| crystal | system | method | remark | result |
|---|---|---|---|---|
| 4H-SiC (0001) bearing a single OH on each uppermost Si atom | ordered monolayer of the aminosilane C16H37NSi (O-H* + R-SiMe2(NMe2) → O-SiMe2R* + HNMe2, R = dodecyl) | BEEF-vdW on rev-vdW-DF2 geometries | not checked against measurements; on the hexagonally stacked one of this polytype's two terraces; a small difference, which magnifies errors; at one density or more, the reference surface relaxed to a lower form | grafting energy per additional molecule between grafting densities of 2.44 and 3.05 nm⁻² (negative = favourable) -0.6 eV |
| unmodified titanium (0001) | ordered monolayer of the phosphonic acid C4H11O3P (R-PO(OH)2 → RPO3H* + ½ H2, R = butyl) | optB88-vdW on rev-vdW-DF2 geometries | not checked against measurements; r2SCAN+rVV10's magnetism here may be an artefact; a small difference, which magnifies errors; at one density or more, without spin, though the layer may be magnetic; at one density or more, a packing that reacted further is lower, so the layer may not last | grafting energy per additional molecule between grafting densities of 3.37 and 3.85 nm⁻² (negative = favourable) -3.8 eV |
| bare TiN(100) | ordered monolayer of the alkyne C20H38 (R-C≡CH → RCC* + ½ H2, R = octadecyl) | rev-vdW-DF2 | not checked against measurements; a small difference, which magnifies errors | grafting energy per additional molecule between grafting densities of 3.20 and 3.74 nm⁻² (negative = favourable) -1.4 eV; grafting energy per additional molecule between grafting densities of 3.74 and 4.48 nm⁻² (negative = favourable) -1.9 eV |
| bare (100) surface of MgO | ordered monolayer of the thiol C18H38S (R-SH → RS* + H*, R = octadecyl, H* on a surface anion) | BEEF-vdW on rev-vdW-DF2 geometries | not checked against measurements; a small difference, which magnifies errors; at one density or more, protons moved, so the layer isn't quite the equation's product | grafting energy per additional molecule between grafting densities of 3.25 and 3.79 nm⁻² (negative = favourable) -1.4 eV; grafting energy per additional molecule between grafting densities of 3.79 and 4.55 nm⁻² (negative = favourable) -1.0 eV |
| bare Re(0001) | ordered monolayer of the phosphonic acid C10H6F17O3P (R-PO(OH)2 → RPO3H* + ½ H2, R = 1H,1H,2H,2H-perfluorodecyl) | r2SCAN+rVV10 on rev-vdW-DF2 geometries | not checked against measurements; a small difference, which magnifies errors | grafting energy per additional molecule between grafting densities of 2.54 and 3.05 nm⁻² (negative = favourable) -4.1 eV; grafting energy per additional molecule between grafting densities of 3.05 and 3.81 nm⁻² (negative = favourable) -3.8 eV |
| bare (110) surface of RuAl | ordered monolayer of the alkyne C20H38 (R-C≡CH → RCC* + ½ H2, R = octadecyl) | rev-vdW-DF2 | not checked against measurements; r2SCAN+rVV10's magnetism here may be an artefact; a small difference, which magnifies errors | grafting energy per additional molecule between grafting densities of 3.19 and 3.99 nm⁻² (negative = favourable) -4.1 eV; grafting energy per additional molecule between grafting densities of 3.99 and 5.32 nm⁻² (negative = favourable) -3.0 eV |
| bare β-Ga2O3(010) | ordered monolayer of the carboxylic acid C7H6O2 (R-COOH → RCOO* + H*, R = phenyl, H* on a surface anion) | BEEF-vdW on rev-vdW-DF2 geometries | not checked against measurements; the uncoated surface has a lower, rebuilt form; a small difference, which magnifies errors | grafting energy per additional molecule between grafting densities of 1.46 and 2.91 nm⁻² (negative = favourable) -2.1 eV; grafting energy per additional molecule between grafting densities of 2.91 and 4.37 nm⁻² (negative = favourable) -1.8 eV |
| unmodified tantalum (110) | ordered monolayer of the alcohol C18H38O (R-OH → RO* + ½ H2, R = octadecyl) | rev-vdW-DF2 | not checked against measurements; a small difference, which magnifies errors | grafting energy per additional molecule between grafting densities of 3.72 and 4.35 nm⁻² (negative = favourable) -3.1 eV; grafting energy per additional molecule between grafting densities of 4.35 and 5.21 nm⁻² (negative = favourable) -3.4 eV |
| uncoated rutile-phase SnO2(110) | ordered monolayer of the phosphonic acid C11H23O3P (R-PO(OH)2 → RPO3H* + H*, R = undec-10-enyl, H* on a surface anion) | BEEF-vdW on rev-vdW-DF2 geometries | not checked against measurements; sensitive to the slab's thickness; a small difference, which magnifies errors; at one density or more, a proton has passed between the heads, so the equation gives their average form; at one density or more, protons moved, so the layer isn't quite the equation's product | grafting energy per additional molecule between grafting densities of 2.33 and 3.11 nm⁻² (negative = favourable) -2.4 eV |
| bare (110) surface of NiAl | ordered monolayer of the amine C10H6F17N (R-NH2 → RNH2*, R = 1H,1H,2H,2H-perfluorodecyl) | r2SCAN+rVV10 on rev-vdW-DF2 geometries | not checked against measurements; a small difference, which magnifies errors | grafting energy per additional molecule between grafting densities of 2.47 and 2.89 nm⁻² (negative = favourable) -2.0 eV; grafting energy per additional molecule between grafting densities of 2.89 and 3.46 nm⁻² (negative = favourable) -1.2 eV |
| unpassivated (0001) face of hexagonal La2O3 | ordered monolayer of the carboxylic acid C9H18O2 (R-COOH → RCOO* + H*, R = octyl, H* on a surface anion) | optB88-vdW on rev-vdW-DF2 geometries | not checked against measurements; a small difference, which magnifies errors; at one density or more, includes a rearrangement of the surface | grafting energy per additional molecule between grafting densities of 2.99 and 3.74 nm⁻² (negative = favourable) -3.4 eV; grafting energy per additional molecule between grafting densities of 3.74 and 4.99 nm⁻² (negative = favourable) -1.5 eV |
| bare Ni(111) | ordered monolayer of the phosphonic acid C11H25O3P (R-PO(OH)2 → RPO3H* + ½ H2, R = undecyl) | optB88-vdW on rev-vdW-DF2 geometries | not checked against measurements; a small difference, which magnifies errors | grafting energy per additional molecule between grafting densities of 3.21 and 3.85 nm⁻² (negative = favourable) -2.5 eV; grafting energy per additional molecule between grafting densities of 3.85 and 4.81 nm⁻² (negative = favourable) -3.3 eV |
| unmodified copper (110) | ordered monolayer of the thiol C8H18S (R-SH → RS* + ½ H2, R = octyl) | BEEF-vdW on rev-vdW-DF2 geometries | not checked against measurements; without the metal adatoms that real thiolates bind; a thicker slab binds a little more weakly; a small difference, which magnifies errors | grafting energy per additional molecule between grafting densities of 3.72 and 4.46 nm⁻² (negative = favourable) -1.1 eV; grafting energy per additional molecule between grafting densities of 4.46 and 5.58 nm⁻² (negative = favourable) -1.6 eV |
| bare (110) surface of RuO2 | ordered monolayer of C6H6O (R-OH → RO* + H*, R = phenyl, H* on a surface anion) | rev-vdW-DF2 | not checked against measurements; r2SCAN+rVV10's magnetism here may be an artefact; a small difference, which magnifies errors; at one density or more, without spin, though the layer may be magnetic | grafting energy per additional molecule between grafting densities of 2.55 and 3.40 nm⁻² (negative = favourable) -1.0 eV; grafting energy per additional molecule between grafting densities of 3.40 and 5.10 nm⁻² (negative = favourable) -1.1 eV |
| unmodified silver (111) | ordered monolayer of the carboxylic acid C13H10O2 (R-COOH → RCOO* + ½ H2, R = biphenyl-4-yl) | BEEF-vdW on rev-vdW-DF2 geometries | not checked against measurements; a small difference, which magnifies errors | grafting energy per additional molecule between grafting densities of 3.47 and 3.97 nm⁻² (negative = favourable) -1.3 eV; grafting energy per additional molecule between grafting densities of 3.97 and 4.63 nm⁻² (negative = favourable) -1.1 eV |
| bare α-Al2O3(0001) | ordered monolayer of the carboxylic acid C8H8O2 (R-COOH → RCOO* + H*, R = benzyl, H* on a surface anion) | r2SCAN+rVV10 on rev-vdW-DF2 geometries | not checked against measurements; a small difference, which magnifies errors | grafting energy per additional molecule between grafting densities of 2.56 and 3.41 nm⁻² (negative = favourable) -2.2 eV |
| unmodified platinum (111) | ordered monolayer of the phosphonic acid C11H23O3P (R-PO(OH)2 → RPO3H* + ½ H2, R = undec-10-enyl) | optB88-vdW on rev-vdW-DF2 geometries | not checked against measurements; a small difference, which magnifies errors | grafting energy per additional molecule between grafting densities of 3.75 and 4.28 nm⁻² (negative = favourable) -1.7 eV |
| clean (101) facet of anatase-phase TiO2 | ordered monolayer of the alcohol C10H5F17O (R-OH → RO* + H*, R = 1H,1H,2H,2H-perfluorodecyl, H* on a surface anion) | optB88-vdW on rev-vdW-DF2 geometries | not checked against measurements; a small difference, which magnifies errors; at one density or more, protons moved, so the layer isn't quite the equation's product | grafting energy per additional molecule between grafting densities of 2.07 and 2.58 nm⁻² (negative = favourable) -2.9 eV; grafting energy per additional molecule between grafting densities of 2.58 and 3.45 nm⁻² (negative = favourable) -2.0 eV |
| clean wurtzite ZnO(10-10) slab | ordered monolayer of the alcohol C10H5F17O (R-OH → RO* + H*, R = 1H,1H,2H,2H-perfluorodecyl, H* on a surface anion) | optB88-vdW on rev-vdW-DF2 geometries | not checked against measurements; a small difference, which magnifies errors; at one density or more, protons moved, so the layer isn't quite the equation's product | grafting energy per additional molecule between grafting densities of 1.99 and 2.39 nm⁻² (negative = favourable) -2.0 eV; grafting energy per additional molecule between grafting densities of 2.39 and 2.98 nm⁻² (negative = favourable) -2.6 eV |
| unmodified gold (111) | ordered monolayer of the amine C12H27N (R-NH2 → RNH2*, R = dodecyl) | optB88-vdW on rev-vdW-DF2 geometries | not checked against measurements; without the herringbone reconstruction; a small difference, which magnifies errors; at one density or more, not every molecule is bonded to the surface | grafting energy per additional molecule between grafting densities of 4.58 and 5.49 nm⁻² (negative = favourable) -2.8 eV |
| unmodified rhodium (111) | ordered monolayer of the carboxylic acid C12H25NO2 (R-COOH → RCOO* + ½ H2, R = 11-aminoundecyl) | r2SCAN+rVV10 on rev-vdW-DF2 geometries | not checked against measurements; a small difference, which magnifies errors | grafting energy per additional molecule between grafting densities of 4.02 and 4.60 nm⁻² (negative = favourable) -1.8 eV; grafting energy per additional molecule between grafting densities of 4.60 and 5.36 nm⁻² (negative = favourable) -1.4 eV |
| unmodified niobium (110) | ordered monolayer of the carboxylic acid C9H18O2 (R-COOH → RCOO* + ½ H2, R = octyl) | optB88-vdW on rev-vdW-DF2 geometries | not checked against measurements; a small difference, which magnifies errors; at one density or more, a carboxylate has bent over, and binds through its carbon too | grafting energy per additional molecule between grafting densities of 3.72 and 4.34 nm⁻² (negative = favourable) -3.5 eV; grafting energy per additional molecule between grafting densities of 4.34 and 5.21 nm⁻² (negative = favourable) -3.0 eV |
| bare CoSi2(111), ending in a Si-Co-Si trilayer | ordered monolayer of the thiol C18H38S (R-SH → RS* + ½ H2, R = octadecyl) | BEEF-vdW on rev-vdW-DF2 geometries | not checked against measurements; a small difference, which magnifies errors | grafting energy per additional molecule between grafting densities of 3.28 and 4.10 nm⁻² (negative = favourable) -2.0 eV; grafting energy per additional molecule between grafting densities of 4.10 and 5.47 nm⁻² (negative = favourable) 7.3 eV |
| bare tetragonal SrTiO3(001), SrO-ended | ordered monolayer of the thiol C4H10S (R-SH → RS* + H*, R = butyl, H* on a surface anion) | optB88-vdW on rev-vdW-DF2 geometries | not checked against measurements; a small difference, which magnifies errors; at one density or more, protons moved, so the layer isn't quite the equation's product | grafting energy per additional molecule between grafting densities of 3.30 and 4.95 nm⁻² (negative = favourable) -1.3 eV |